With r2SCAN meta-GGA, we obtain for columbite-type magnesium metavanadate (No. 60) a highest polar longitudinal frequency of 955 cm-1.